DFT results

compound	space group	method	result
Ag$_2$Be$_2$F$_7$K	R32, #155	r²SCAN	mean net atomic charge of K from Bader analysis 0.92 e; mean net atomic charge of Ag from Bader analysis 0.77 e; mean net atomic charge of Be from Bader analysis 1.78 e; mean net atomic charge of F from Bader analysis -0.86 e
Ag$_2$Zn$_9$Zr	R$\bar{3}$m, #166	r²SCAN	mean net atomic charge of Zr from Bader analysis 1.43 e; mean net atomic charge of Ag from Bader analysis -0.15 e; mean net atomic charge of Zn from Bader analysis -0.13 e
Ba2LaInS5	Cmc21	r2SCAN+rVV10	mean net atomic charge of Ba from Bader analysis 1.49 e; mean net atomic charge of La from Bader analysis 1.89 e; mean net atomic charge of In from Bader analysis 1.30 e; mean net atomic charge of S from Bader analysis -1.23 e
PdAg2Au3	Fddd	r²SCAN	mean net atomic charge of Pd from Bader analysis -0.06 e; mean net atomic charge of Ag from Bader analysis 0.23 e; mean net atomic charge of Au from Bader analysis -0.13 e
BaNiSn$_3$	I4mm, #107	r²SCAN	mean net atomic charge of Ba from Bader analysis 1.21 e; mean net atomic charge of Ni from Bader analysis -0.51 e; mean net atomic charge of Sn from Bader analysis -0.23 e
CdSe$_3$Zn$_2$	Cc, #9	r2SCAN+rVV10	mean net atomic charge of Cd from Bader analysis 0.80 e; mean net atomic charge of Zn from Bader analysis 0.83 e; mean net atomic charge of Se from Bader analysis -0.82 e
Ba$_4$Cu	Cmce, #64	r2SCAN+rVV10	mean net atomic charge of Ba from Bader analysis 0.40 e; mean net atomic charge of Cu from Bader analysis -1.60 e
LiScTl$_2$	P4/mmm, #123	r²SCAN	mean net atomic charge of Li from Bader analysis 0.87 e; mean net atomic charge of Sc from Bader analysis 1.45 e; mean net atomic charge of Tl from Bader analysis -1.16 e